## IGZO (R3m), substitutional vanadium impurity at the Zn site, ordered configuration, +1 charge state, 2 unpaired spins
r2SCAN + T-matrix results
remark: not checked against measurements; the defect's scattering is probably a little low; a charged defect's resonance can depend on the cell's size; leaves out scattering by the defect's spin or reorientation; the real, disordered material conducts heat much less well
first (lowest) phonon-scattering resonance frequency, from phase shifts, whether sharp or broad: 3.0 THz

## rock-salt magnesia, substitutional Pb impurity at the Mg site, in the q = +2 charge state
r2SCAN + T-matrix results
remark: not checked against measurements; the defect's scattering is probably a little low; a charged defect's resonance can depend on the cell's size
first (lowest) phonon-scattering resonance frequency, from phase shifts, whether sharp or broad: 3.7 THz